Simulation summary

[vdW-DF3-opt2] orthorhombic V3W3Mo2 (Immm), (010) slab, 10.9 Å film: near-Fermi-level density of states (DOS, window half-width ≈ 0.2 eV) = 0.764 states/eV per atom
[r2SCAN meta-GGA] Mn2CrGeN (I4/mcm), (100) surface, 7.8 Å film: near-Fermi-level density of states (DOS, window half-width ≈ 0.2 eV) = 0.480 states/eV per atom, spin polarisation of the electronic states near the Fermi level = 13.42 %, largest single-site spin moment (m_max) = 3.527 μ_B